Computed values

At the r2SCAN level, Sc6Ni2Pd intermetallic [No. 164] shows a shear modulus of 30 GPa and a Young's modulus of 80 GPa. According to DD-r2SCANH with spin-orbit coupling, kesterite-type CuZn2InS4 has an excess of the least direct gap over the band gap by DD-r2SCANH of 0.00 eV.